Computed values

free-standing (101) slab of polar orthorhombic (Pca21) ZrO₂ with 12 cation layers, bulk P ∥ c, clean slab, +/− faces set by P as cut
functional: r2SCAN+rVV10
remark: not checked against measurements; the film left that phase as it relaxed, and what it became depends on the search; the k-mesh can miss a band edge
ionisation energy (polarization's positive face): 5.78 eV
ionisation energy (polarization's negative face): 5.77 eV
electron affinity (polarization's positive face): 1.83 eV
electron affinity (polarization's negative face): 1.82 eV